* Ba3SrGa4Si4 in #187: r²SCAN+rVV10 (remark: doubtful: it includes the strain energy of another functional's geometry) mixing energy relative to SrGaSi and BaGaSi in the P-6m2 structure 7.249 meV per atom
* BaSr3Ga4Si4 in P-6m2: r²SCAN+rVV10 (remark: doubtful: it includes the strain energy of another functional's geometry) mixing energy relative to SrGaSi and BaGaSi in the P-6m2 structure 7.877 meV per atom